DFT results

Compound, Symmetry, System, Theory, Remark, Result, experiment
Al4Sb2AsP, P-42m, "Cd substituting for Al, 1 in 16", GGA-PBE, doubtful, substitution energy 0.9 eV, -
HfTiSe2Te2, P2/m, "Bi substituting for Se, 1 in 8", optB88-vdW, -, substitution energy 2.4 eV, -
tungsten trisulphide, P4/ncc, "isolated sheet, number of layers: 2", DFT-LDA, -, electron affinity 4.9 eV, -
copper germanium selenide(010) surface, Cc, 17.9 Å thick film, MACE-MPA-0+D3(BJ) (machine-learned potential), -, surface energy 0.6 J/m2, -
yttrium monophosphide(001) surface, Fm-3m, 14.0 Å thick film, PET-OMat-S (machine-learned potential), -, surface energy 0.7 J/m2, -
sulvanite-type copper tantalum selenide, -, "Cu(Ta)^{0} defect, 32-atom supercell", r²SCAN+rVV10, -, net spin moment of the cell 2 μB; largest spin moment on one atom 0.253 μB, -
Ti5Ge3, P63/mcm, "H(i)^{0} defect, supercell size: 32 atoms, chemical potential limit: Ti-rich", PET-MAD-S 1.6 (machine-learned potential), -, defect formation energy -0.6 eV, -
Bi2Sb2Se3Te2S, Pm, -, PET-MAD-S 1.6+D3(BJ) (machine-learned potential), -, shear modulus (Hill average) 19.97 GPa; Young's modulus (Hill average) 50.38 GPa; highest zone-centre vibration of the computed cell 191.0 cm⁻¹; energy of mixing from Bi2Sb2Se3Te3 and Bi2Sb2Se3S3 in the Pm structure -12.30 meV/atom; Poisson's ratio (Hill average) 0.262, -
ZnMgO2(11-20) surface, P3m1, 6.5 Å thick film, GGA-PBEsol, -, ionization energy 5.8 eV, -
VMoS2Se2, P3m1, "H(i)^{0} defect, 24-atom supercell", DFT-LDA, -, density of states within about 0.4 eV of the Fermi level 0.303 states/eV per atom; net spin moment of the cell 0.004 μB; largest spin moment on one atom 0.002 μB, -
GeSiN2O(001) surface, P21, 19.3 Å thick film, HSE06@PBE, -, calculated band gap 4.3 eV, -
demicheleite-(I) (BiSI), Pnma, "(010) surface, 6.3 Å film", BLYP, -, ionization energy 5.1 eV, BiSI (Pnma): ionisation energy = 6.1 eV (approximate; BiOI contamination observed on sample surface)
Al4In(110) surface, I4/mmm, 6.3 Å thick film, GGA-PBEsol, doubtful, density of states within about 0.2 eV of the Fermi level 0.467 states/eV per atom, -
GaLi, Fd-3m, "V(Li)^{0} defect, 32-atom supercell", rev-vdW-DF2, -, density of states within about 0.4 eV of the Fermi level 0.092 states/eV per atom, -
Sc2GaAlN4, I-4, "neutral Sc vacancy (site 2 of 2), 32-atom cell, from the pure elements", SevenNet-0+D3(BJ) (machine-learned potential), -, defect formation energy 9.3 eV, -
AgSe, F-43m, -, GGA-PBE, -, calculated band gap 0.0 eV, -